compound & space group & method & principal EFG component Vzz at the K site [×10²¹ V/m²] & asymmetry parameter of the electric field gradient at K & unsigned quadrupole coupling constant (QCC) of K [MHz] & frequency of the uppermost K NQR line [MHz] \\
\hline
KPdUSe3 & Cmcm & r2SCAN+rVV10 & -0.51 & 0.39 & 0.751 & 0.385 \\